Simulation summary

Within r2SCAN, SrCaNi4 (space group F-43m, No. 216) (remark: the magnetic order is undecided) is found to have a maximum local moment m_max of 0.21 μ_B, a J_s of 0.08 T, a Fermi-level spin polarization magnitude of 9 % and an energy advantage of parallel spin alignment over the best alternative arrangement of 2 meV per magnetic atom.
Within r2SCAN, HfZrBeGe3Se (space group P4/nmm, No. 129) is found to have an E_form of -0.7 eV/atom.
Within r2SCAN+rVV10, KLi2Ba2F7 (space group I4/mmm, No. 139) is found to have a total magnetic moment per atom of 0.0 μB/atom.
Within HSE06, Mg8Si7PoF48 (space group P-1, No. 2) is found to have a theoretical bandgap of 7.4 eV.
zinc-blende GeSi (space group F-43m) was studied in r2SCAN+rVV10, where its shear modulus μ equals 64 GPa and its Young's modulus of elasticity equals 154 GPa.
Within r2SCAN, CaSm4CdNi2O12 (space group P-1, No. 2) is found to have an atomic volume of 12 Å³ per atom.
Within r2SCAN+rVV10, WMoSe2S2 (space group P-6m2) is found to have an E_form of -0.8 eV/atom.
Li4Be3ZnSb4 (space group I-42m) was studied in r2SCAN, where its total magnetic moment per atom equals 0.0 μB/atom.
Ga3Te2S (space group C2/m, No. 12) was studied in optB86b-vdW, where its density ρ equals 4.93 g/cm3 and its decomposition energy (negative if stable) equals 37 meV atom⁻¹.
Experimentally, Y2Mo3O12 (phase not stated) has an optical gap of 4.1 eV (undoped, sol-gel sample, absorbs water, optical absorption). Within HSE06, orthorhombic yttrium molybdate (space group Pbcn, No. 60) is found to have a theoretical minimum direct band gap of 5.53 eV and a theoretical band gap including spin-orbit coupling of 5.47 eV.
BiAl(BO3)2 (space group P63/m, No. 176) was studied in r2SCAN, where its total magnetic moment per atom equals 0.0 μB/atom.
Within r2SCAN+U, interstitial O in Ba4CaLaFe6O16 (space group P4/mmm) is found to have a binding energy E_b of one inserted O atom of 0.13 eV, a ΔV on adding one O atom of 0.4 Å3, a change in total magnetic moment of the cell on adding one O atom of -0.26 μ_B and an unsigned volume change induced by one extra oxygen atom of 0.4 Å3.
RbTlLaYSe4 (space group P2/m, No. 10) was studied in r2SCAN+rVV10, where its incompressibility equals 41 GPa.
Within r2SCAN, a (010)-oriented surface of BaTiN2 (space group Cmce, No. 64) is found to have a surface energy per unit area of 0.5 J/m².
Within r2SCAN, Bi2MgO4 (space group P42/mbc, No. 135) is found to have a density ρ of 7.43 g/cm3, a decomposition energy (negative if stable) of 10 meV atom⁻¹ and a cohesive energy of 4.28 eV/atom.
Ti2TaV3C4 (space group R-3m, No. 166) was studied in r2SCAN, where its total magnetic moment per atom equals 0.0 μB/atom.
Within r2SCAN, Sr6CaAl4O12Te (space group P4/mmm, No. 123) is found to have a density ρ of 4.91 g/cm3, a decomposition energy (negative if stable) of 48 meV atom⁻¹ and a cohesive energy of 5.74 eV/atom.
A (001)-oriented surface of TiNb4S4 (space group C2/m, No. 12) (slab: large) was studied in RPBE, where its energy of hydrogen adsorption with the revised Perdew–Burke–Ernzerhof (RPBE) functional equals 0.00 eV.
Within r2SCAN+rVV10, Hg4Cd30Te (space group C2/m, No. 12) is found to have a density ρ of 9.15 g/cm3, a decomposition energy (negative if stable) of 54 meV atom⁻¹, a cohesive energy of 1.28 eV/atom and a total DOS at the Fermi energy of 0.31 per eV per atom.
Within r2SCAN+rVV10, Tl4TiO4 (space group I-4, No. 82) is found to have an atomic volume of 20 Å³ per atom.
Bi2In3S7 (space group Cmc21, No. 36) was studied in r2SCAN+rVV10, where its shear modulus μ equals 16 GPa and its Young's modulus of elasticity equals 44 GPa.
K4GaNbN4 (space group Pban, No. 50) was studied in PBEsol, where its total magnetic moment per atom equals 0.0 μB/atom.
Within r2SCAN, Ir7Be4Si3 (space group R-3m, No. 166) is found to have an incompressibility of 291 GPa.
Sc3AsS3 (space group P41, No. 76) was studied in r2SCAN, where its total magnetic moment per atom equals 0.0 μB/atom.